Task: estimate the r2SCAN+rVV10 result for MoF6 on Ru(0001) with every fcc hollow filled by H (coverage 0.99 per nm², intact).
Answer: shortest nonbonded distance from adsorbate F to surface Ru 3.20 Å and largest change in Mo-F bond length on adsorption 0.030 Å